Calculations on rock-salt SrO(1 1 0) surface (9.1 Å film) with HSE06 yield a calculated E_g of 2.62 eV. In the lab, bulk SrO (Fm-3m) shows a band gap of 5.7 eV.
Calculations on In3PAs2(11-20) surface (P3m1, No. 156) (8.6 Å film) with LDA yield a CBM depth below vacuum of 4.40 eV.
Calculations on wurtzite BeO (P63mc) with PBEsol yield an a-axis length of 2.696 Å and a c lattice constant of 4.377 Å. Experiment gives it a = 2.7, c = 4.384 Å (hexagonal).
With PBEsol, we obtain for Hf2AlRu3 (P-3m1, No. 164) an incompressibility of 218 GPa.